cubic CuIr7 intermetallic (space group Fm-3m), -3% equibiaxial strain in (001), other strain components zero; CHGNet 0.3.0 (machine-learned potential); E(ε) − E(0) 63.70 meV/atom; average in-plane stress (σxx + σyy)/2 (tensile > 0) -25.92 GPa
NbNi2Al8 (space group Immm), +1.5% biaxial strain in the (100) plane; r2SCAN; E(ε) − E(0) 4.098 meV/atom; average in-plane stress (σxx + σyy)/2 (tensile > 0) 2.917 GPa
triclinic C9H5N (space group P-1), biaxial ε∥ = +1.5%, (010) plane; r²SCAN+rVV10; E(ε) − E(0) 0.651 meV/atom; average in-plane stress (σxx + σyy)/2 (tensile > 0) 0.636 GPa
monoclinic hafnium vanadium oxide (HfVO4) (space group C2/m), +2.4% equibiaxial strain in (001), other strain components zero; PET-OMat-S (machine-learned potential); E(ε) − E(0) 15.50 meV/atom; average in-plane stress (σxx + σyy)/2 (tensile > 0) 7.252 GPa
beta-magnesium molybdate, +3% [100] uniaxial strain; PBEsol; E(ε) − E(0) 3.597 meV/atom; axial stress under uniaxial loading (tensile positive) 3.042 GPa
L10 RhV, -1% [100] uniaxial strain; PET-OMat-S (machine-learned potential); E(ε) − E(0) 1.341 meV/atom; axial stress under uniaxial loading (tensile positive) -3.106 GPa
orthorhombic cobalt monoboride (space group Pnma), +3% shear, axes [100] and [010]; PBEsol; E(ε) − E(0) 3.784 meV/atom; τ 5.389 GPa
AgAu5In4Sb4 (space group P-1), +0.5% biaxial strain in the (100) plane; MACE-MPA-0 (machine-learned potential); E(ε) − E(0) 0.209 meV/atom; average in-plane stress (σxx + σyy)/2 (tensile > 0) 0.290 GPa
tetragonal ordered Hf0.5Ti0.5GeO4 (space group I-4), biaxial ε∥ = +0.8%, (001) plane; WC; E(ε) − E(0) 1.896 meV/atom; average in-plane stress (σxx + σyy)/2 (tensile > 0) 3.905 GPa
orthorhombic C4H11NO2S (space group Pmn2_1), +1.12% shear, axes [100] and [001]; CHGNet 0.3.0+D3(BJ) (machine-learned potential); E(ε) − E(0) 0.035 meV/atom; τ 0.129 GPa
orthorhombic In2B3N4As (space group Imm2), biaxial ε∥ = +1.5%, (001) plane; r²SCAN+D3(BJ); E(ε) − E(0) 5.200 meV/atom; average in-plane stress (σxx + σyy)/2 (tensile > 0) 4.895 GPa
calcite-type indium borate (space group R-3c), +2% [1-100] uniaxial strain; PET-OMat-S (machine-learned potential); E(ε) − E(0) 2.849 meV/atom; axial stress under uniaxial loading (tensile positive) 4.130 GPa
tetragonal TiRb2BrCl5 (space group I4mm), +0.75% [110] uniaxial strain; r2SCAN; E(ε) − E(0) 0.022 meV/atom; axial stress under uniaxial loading (tensile positive) 0.111 GPa
trigonal CdPb5SeTe5 (space group P3m1), biaxial ε∥ = -2.4%, (0001) plane; PET-OMAD-S (machine-learned potential); E(ε) − E(0) 5.511 meV/atom; average in-plane stress (σxx + σyy)/2 (tensile > 0) -1.232 GPa
Rb2K2AuBr2Cl (space group P2/m), +3.6% biaxial strain in the (001) plane, other dimensions held; r2SCAN; E(ε) − E(0) 8.544 meV/atom; average in-plane stress (σxx + σyy)/2 (tensile > 0) 0.986 GPa
cubic Co2NiAl intermetallic (space group Fm-3m), -1.6% [111] uniaxial strain; MEAM (force field); E(ε) − E(0) 3.587 meV/atom; axial stress under uniaxial loading (tensile positive) -6.607 GPa
trigonal sodium barium vanadium fluoride (NaBaVF6) (space group P312), +1% equibiaxial strain in (0001), other strain components zero; SevenNet-l3i5 (machine-learned potential); E(ε) − E(0) 1.078 meV/atom; average in-plane stress (σxx + σyy)/2 (tensile > 0) 0.981 GPa
CaOF (space group C2/m), +3.6% biaxial strain in the (001) plane; r²SCAN+rVV10; E(ε) − E(0) 14.65 meV/atom; average in-plane stress (σxx + σyy)/2 (tensile > 0) 4.828 GPa
monoclinic titanium tin sulfide (Ti4SnS10) (space group C2/m), biaxial ε∥ = +2.4%, (001) plane; r²SCAN+D3(BJ); E(ε) − E(0) 6.246 meV/atom; average in-plane stress (σxx + σyy)/2 (tensile > 0) 2.172 GPa
rhombohedral ordered Hg0.125Cd0.375Zn0.5Te (space group R3m), +1.2% shear, axes [0001] and [1-100]; MACE-MPA-0 (machine-learned potential); E(ε) − E(0) 0.194 meV/atom; τ 0.157 GPa
trigonal V2FeBaAgNaO8 (space group P3m1), biaxial ε∥ = +2%, (0001) plane; r2SCAN; E(ε) − E(0) 5.882 meV/atom; average in-plane stress (σxx + σyy)/2 (tensile > 0) 3.839 GPa
In2Al2Ga2Te5Se (space group Cm), +1.5% uniaxial strain along [010]; rev-vdW-DF2; E(ε) − E(0) 1.101 meV/atom; axial stress under uniaxial loading (tensile positive) 0.770 GPa
HfS3 (space group P21/m), -0.5% uniaxial strain along [010]; r²SCAN+D3(BJ); E(ε) − E(0) 0.286 meV/atom; axial stress under uniaxial loading (tensile positive) -0.819 GPa
L12 Cu3Pt, biaxial ε∥ = -2%, (110) plane; EAM (force field); E(ε) − E(0) 8.264 meV/atom; average in-plane stress (σxx + σyy)/2 (tensile > 0) -5.734 GPa
tetragonal HfScIr2 intermetallic (space group P4_2/mmc), +3.6% [100] uniaxial strain; PBEsol; E(ε) − E(0) -6.152 meV/atom; axial stress under uniaxial loading (tensile positive) 1.721 GPa
B20 chromium monosilicide, biaxial ε∥ = +3%, (111) plane; BEEF-vdW; E(ε) − E(0) 25.47 meV/atom; average in-plane stress (σxx + σyy)/2 (tensile > 0) 10.65 GPa
Ti6O (space group P-31c), +1.2% biaxial strain in the (10-10) plane; GFN1-xTB (tight binding); E(ε) − E(0) 3.992 meV/atom; average in-plane stress (σxx + σyy)/2 (tensile > 0) 2.900 GPa
monoclinic C4H9N (space group P2_1/c), +2.25% shear, axes [100] and [010]; r²SCAN+rVV10; E(ε) − E(0) 0.119 meV/atom; τ 0.160 GPa
SiC (space group P3m1), +2.25% shear strain between [11-20] and [0001]; Tersoff (force field); E(ε) − E(0) 2.611 meV/atom; τ 3.588 GPa
orthorhombic Fe6Co2Pt3Ni intermetallic (space group Amm2), +2.25% equibiaxial strain in (100), other strain components zero; EAM (force field); E(ε) − E(0) 12.53 meV/atom; average in-plane stress (σxx + σyy)/2 (tensile > 0) 7.155 GPa
monoclinic Y2C3N6 (space group C2/m), +1% [010] uniaxial strain; PBEsol; E(ε) − E(0) 0.354 meV/atom; axial stress under uniaxial loading (tensile positive) 1.042 GPa
RuCu3Al8 (space group C222), +3.6% biaxial strain in the (010) plane, other dimensions held; MACE-MPA-0 (machine-learned potential); E(ε) − E(0) 27.57 meV/atom; average in-plane stress (σxx + σyy)/2 (tensile > 0) 7.184 GPa